| formula | space group | method | minimum distance from S to its nearest neighbors [Å] | maximum first-shell S–neighbour separation r_max [Å] |
|---|---|---|---|---|
| Pt₃SSe₃Te₂ | Cm | DFT-PBEsol | 2.382 | 2.432 |
| LiSeAsS | Cm | hybrid DFT (HSE06) | 2.176 | 2.176 |